Simulation summary

compound	space group	system	theory	remark	result	experimental value
Zr₄SiC	Imma, #74	fixed Ti₄SiC cell	GGA-PBEsol	-	density of states within about 0.4 eV of the Fermi energy 0.578 states/eV per atom	-
ScB3P4	Amm2	-	r²SCAN	-	density of states within about 0.4 eV of the Fermi energy 0.195 states/eV per atom	-
WZr₂SnS₈	C2/m, #12	-	GGA-PBEsol	-	density of states within about 0.4 eV of the Fermi energy 0.325 states/eV per atom	-
WTiO₄	C2/m, #12	-	WC	-	density of states within about 0.4 eV of the Fermi energy 0.182 states/eV per atom	-
Ga₃N₂P	P3m1, #156	+2.4% biaxial (0001) strain at constant perpendicular cell length	r²SCAN	-	density of states within about 0.4 eV of the Fermi energy 0.038 states/eV per atom; E_strain 15.33 meV/atom; average in-plane stress (tensile positive) 6.961 GPa	-
TiMo₃Co₈	P-4m2, #115	-	GGA-PBE	-	density of states within about 0.4 eV of the Fermi energy 1.569 states/eV per atom; spin polarization near the Fermi level -12.84 %; highest spin magnetic moment among all atomic sites 0.566 μ_B	-
HfMoS₅	Pm, #6	at p = 2.5 GPa	GGA-PBE	-	density of states within about 0.4 eV of the Fermi energy 0.225 states/eV per atom	-
SnCd6SeTe6	Cm	-	r²SCAN	-	density of states within about 0.4 eV of the Fermi energy 0.133 states/eV per atom	-
B₂NP	P3m1, #156	at p = 4 GPa	GFN1-xTB (tight binding)	-	density of states within about 0.4 eV of the Fermi energy 0.197 states/eV per atom	-
CuMnSb	I-4m2, #119	[001] axis strained by +2%, remaining dimensions unchanged	GGA-PBEsol	-	density of states within about 0.4 eV of the Fermi energy 0.397 states/eV per atom; highest spin magnetic moment among all atomic sites 3.873 μ_B; E_strain 2.333 meV/atom; tension-positive uniaxial stress 2.235 GPa	unstrained CuMnSb (cubic, F-43m): ordered moment 3.9 μB (for Mn, 4.2 K)
LaYRh₆Ga₄	P6/mmm, #191	-	rev-vdW-DF2	doubtful	density of states within about 0.4 eV of the Fermi energy 0.525 states/eV per atom	-
Pt4S2Se3Te3	P3m1	-	vdW-DF-cx	-	density of states within about 0.4 eV of the Fermi energy 0.347 states/eV per atom	-
Pd₂Ni₆GeSi₇	Pm, #6	[010] axis strained by -2.25%, remaining dimensions unchanged	GGA-PBEsol	-	density of states within about 0.4 eV of the Fermi energy 0.287 states/eV per atom; tension-positive uniaxial stress -5.232 GPa	-
NbTi₃O₈	P2/m, #10	-	GGA-PBE	doubtful	density of states within about 0.4 eV of the Fermi energy 0.324 states/eV per atom	-
orthorhombic Cu2GeSe3	Imm2	-	GGA-PBEsol	-	density of states within about 0.4 eV of the Fermi energy 0.191 states/eV per atom; ΔE relative to the Cc configuration -1.394 meV/atom	-
Ti3AlC2	P63/mmc	-	GGA-PBEsol	-	density of states within about 0.4 eV of the Fermi energy 0.324 states/eV per atom	-
V2AgO4	I41/amd	spins ferromagnetic	r²SCAN	-	density of states within about 0.4 eV of the Fermi energy 0.514 states/eV per atom; spin polarization near the Fermi level 99.98 %; highest spin magnetic moment among all atomic sites 1.540 μ_B	-
Ag₂CdIn₂S₅	P3m1, #156	-	PBE+D3(BJ)	doubtful	density of states within about 0.4 eV of the Fermi energy 0.382 states/eV per atom	-
Sc2Pt8GaSb	R3m	on the lattice of Lu2Pt8GaSb	GGA-PBE	-	density of states within about 0.4 eV of the Fermi energy 0.466 states/eV per atom	-
TiW2MoS8	Pmm2	-	PBE+D3(BJ)	-	density of states within about 0.4 eV of the Fermi energy 0.274 states/eV per atom	-
Ga₂NAs	Cm, #8	-	DFT-LDA	-	density of states within about 0.4 eV of the Fermi energy 0.064 states/eV per atom	-
TaCoAl₁₀	R-3, #148	-	GGA-PBE	-	density of states within about 0.4 eV of the Fermi energy 0.353 states/eV per atom	-
MoAsI	Pnma, #62	-	optB88-vdW	-	density of states within about 0.4 eV of the Fermi energy 0.598 states/eV per atom	-
LaNi2Zn	P63/mmc	-2.4% biaxial strain in the (0001) plane	GGA-PBEsol	-	density of states within about 0.4 eV of the Fermi energy 0.608 states/eV per atom; E_strain 11.55 meV/atom; average in-plane stress (tensile positive) -5.059 GPa	-